Crystal & Symmetry & System & Functional & Remark & Result \\
\hline
interstitial O in a stack of orthorhombic Hf0.5Zr0.5O2 between TiN(111) electrodes with 5.6 more O per nm² & - & 5.5 Å from the electrode's outer plane at interface 1, in the orthorhombic Hf0.5Zr0.5O2, 6.3×10¹³ per cm² & hybrid DFT (HSE06) & one site in one model; run without spin; only one void was searched; not checked against measurements & formation energy at the metal gate Fermi level, chemical potential from O$_{2}$ molecules -4.02 eV \\
nickeline (NiAs) & P63/mmc & - & RPBE & not checked against measurements; the lattice has imaginary phonons at 295 K in one or more functionals & G/A (ballistic) across (0001) 0.990 ×10¹⁵ S/m²; G/A (ballistic) across (10-10) 0.897 ×10¹⁵ S/m²; G/A (ballistic) across (11-20) 0.921 ×10¹⁵ S/m²; G/A (ballistic) across (10-11) 0.908 ×10¹⁵ S/m²; average Sharvin conductance per unit area over all plane orientations 0.912 ×10¹⁵ S/m² \\